{"formula": "hydroxylated bixbyite In2O3(111) surface with 3.4 bridging OH groups per nm²", "case": "surface In atom (bonded to 5 O, and to O of the adsorbate; 1.2 Å below the adsorbate-free surface's top heavy atom; In-O 2.10 to 2.34 Å, In-adsorbate O 2.33 Å) beside intact adsorbed HCOOH, adsorbed at a surface density of 0.56 × 10¹⁴ per cm²", "xc": "r²SCAN ΔSCF on r²SCAN+rVV10 geometries", "remark": "its calibration, in a metal, may not carry over; at best metastable, as a reacted form is lower", "core-level In 3d5/2 binding energy (from the vacuum level of the adsorbate-free surface, calibrated to one measured line) [eV]": 448.39}
{"formula": "hydroxyl-terminated wurtzite ZnO(0001) with bridging OH at a surface density of 5.6 nm⁻²", "case": "In atom (in CH3In; bonded to C, and to 3 O of the surface) of the adsorbed product of the step O-H* + O-InMe2* → (O)2InMe* + CH4 (earlier: InMe3 binds at O-H and loses Me as CH4), adsorbed at a surface density of 0.92 × 10¹⁴ per cm²", "xc": "r²SCAN ΔSCF on r²SCAN+rVV10 geometries", "remark": "its lab check passed, but had no case like this; the slab has an unscreened polarization field; the slab's own field lowers the top's lines by roughly 0.2 eV against the substrate's; its calibration, in a metal, may not carry over; the product may have lower forms", "core-level In 3d5/2 binding energy (from the vacuum level of the adsorbate-free surface, calibrated to one measured line) [eV]": 447.65}